β-Ga2O3 (C2/m) with Nb on 1.67% of the Ga sites (6.3×10²⁰ cm⁻³), periodic array of neutral dopants, site beside 6 O, at the undoped r2SCAN lattice, site symmetry m, no spin-orbit coupling by DFT-r2SCAN (remark: not checked against measurements; one dopant per cell can't show mixed charge states; dopant states pin the Fermi level, so the carrier count is an estimate) → number of free electrons per dopant 0.84